DFT results

[HSE] H interstitial near the Si(001) interface with Si4O5N2, interface 1, 0.9 Å deep in Si, 1 bonded N neighbours when charged +1, 1 bonded Si when charged -1 (remark: one site in one model; a metastable level; a lower state of another sort isn't counted; this method missed its lab check): (0/-1) charge transition level above the Si VBM = 0.35 eV, distance of the (0/-1) trap level below E_C of Si = 0.78 eV, Fermi level above the amorphous Si4O5N2 VBM at which charge states 0 and -1 have equal formation energy = 2.84 eV, CTL (0/-1) depth below the a-Si4O5N2 CBM = 3.16 eV
[HSE] Si vacancy near the pseudomorphic Si0.75Ge0.25/Si(001) interface, 7.5 Å into the Si from interface 1, at a site bonded to 4 Si (remark: one site in one model; this method missed its lab check): (-1/-2) charge transition level above the Si VBM = 0.88 eV, distance of the (-1/-2) trap level below E_C of Si = 0.25 eV
[HISS] H interstitial near the Si(110) interface with SiO2, interface 2, 0.1 Å deep in Si, 2 bonded Si neighbours when charged +1, 1 when charged -1 (remark: one site in one model; its depth differs with its charge; the same calculation in HSE06 missed its lab check): (+1/-1) charge transition level above the Si VBM = 1.00 eV
[TASK] an O vacancy near the interface of HfO2/SiO2 on Si(110), 1.0 Å into the amorphous SiO2 from interface 2, the first interface of SiO2 with HfO2, at a site bonded to 2 Hf + 1 Si (remark: one site in one model; one charge is only metastable; includes a wider rearrangement of the stack; the same calculation in HSE06 missed its lab check): (+2/0) charge transition level above the Si VBM = -0.21 eV
[HSE] •N=Si2 center near the interface of Si2N2O on Si(001), 0.4 Å from interface 1 on the amorphous Si2N2O side (remark: one site in one model; the defect moves or rebonds away from this site; this method missed its lab check): (+1/0) charge transition level above the Si VBM = 0.61 eV
[r²SCAN] H interstitial near the Si(001) interface with HfO2, 0.3 Å into the Si from interface 1, the upper (001) face of Si against HfO2, bonded to 1 O at charge +1, bonded to 2 Hf at charge -1 (remark: one site in one model; one charge is only metastable; its depth differs with its charge; the same calculation in HSE06 missed its lab check): (+1/-1) charge transition level above the Si VBM = 1.09 eV
[HSE] near-interface N–H complex (N on the Si site) in Al2O3/Si(001), interface 1 (Al2O3 on the upper Si(001) face), 3.5 Å into the Si (remark: one site in one model; a metastable level; this method missed its lab check): (-1/-2) charge transition level above the Si VBM = 1.12 eV
[TASK] V_O near the interfaces of a Hf0.5Zr0.5O2/SiO2 bilayer on Si(001), 2.8 Å into the amorphous Hf0.5Zr0.5O2 from interface 3, the second interface of SiO2 with Hf0.5Zr0.5O2, at a site bonded to 1 Hf + 3 Zr (remark: one site in one model; a metastable level in HSE06; the defect moves or rebonds away from this site; a lower structure may be missing; the same calculation in HSE06 missed its lab check): (+2/+1) charge transition level above the Si VBM = 0.77 eV
[HSE] an N dangling bond (backed by two Si) near the interface of Si3N4 on Si(001), 3.1 Å into the amorphous Si3N4 from interface 1 (remark: one site in one model; one charge is only metastable; this method missed its lab check): (+1/0) charge transition level above the Si VBM = -1.24 eV
[TASK] a Si dangling bond (backed by three Si) near the interface of ZrO2/SiO2 on Si(001), 0.6 Å into the Si from interface 1, the upper (001) face of Si against SiO2 (remark: one site in one model; the same calculation in HSE06 failed its lab check): (0/-1) charge transition level above the Si VBM = 0.51 eV